First-principles data

PBEsol gives Ga2AlP3 (Cm) (at 3 GPa) a volume of 20 Å³ per atom.
PBEsol gives Pb2CdSnTe4 (lead cadmium tin telluride) (R3m) a volume of 31 Å³ per atom.
HISS predicts that LuOF (lutetium oxyfluoride) (R-3m) has a volume of 12 Å³ per atom.
EAM (force field) gives NiCu5 (P2/m) a volume of 12 Å³ per atom.
HSE06 gives W2FePt9 (P4/mmm) a volume of 15 Å³ per atom.
r2SCAN predicts that ZrSc3N4 (Pm-3m) has a volume of 12 Å³ per atom.
PET-OMAD-S (machine-learned potential) gives BiSbSeTe2 (C2) (at 1 GPa) a volume of 29 Å³ per atom.
PBEsol predicts that ordered Cd0.75Hg0.25Te (Pmm2) has a volume of 34 Å³ per atom.
PET-OMat-S (machine-learned potential) gives HfTiO4 (Cmmm) a volume of 12 Å³ per atom.
SevenNet-0 (machine-learned potential) predicts that intermetallic TaRuPt4 (F-43m) has a volume of 17 Å³ per atom.
r2SCAN-L gives CuAu2Sb (Pmmm) a volume of 21 Å³ per atom.
r2SCAN predicts that Pb2VO4 (lead vanadium oxide) (I4/mmm) has a volume of 14 Å³ per atom.